Computed values

PbS₂Tl₂ [No. 166], temperature: 900, bands: hse06, carriers: holes, doping: 19 by AMSET without the carriers' screening of phonons (r2SCAN's bands fitted to HSE06's, with spin-orbit coupling) => share of polar phonons in the pure crystal's scattering of holes at 900 K 95 %, rate at which polar phonons scatter holes in the pure crystal at 900 K 158.9 per ps, Seebeck coefficient with 10¹⁹ holes per cm³ at 900 K by AMSET 111 μV/K
MgZn4O5 [P3m1] by AMSET without the carriers' screening of phonons (r2SCAN's bands fitted to HSE06's, with spin-orbit coupling) => share of polar phonons in the pure crystal's scattering of holes at 900 K 91 %, ratio of the best axis's peak power factor with holes at 900 K by AMSET to the worst axis's at that doping 43.9, peak power factor with holes at 900 K by AMSET along the best axis 6.4 μW/(cm K²), conductivity with 10¹⁹ holes per cm³ at 900 K by AMSET 2 S/cm, mobility with 10¹⁹ holes per cm³ at 900 K by AMSET 1 cm²/(V s)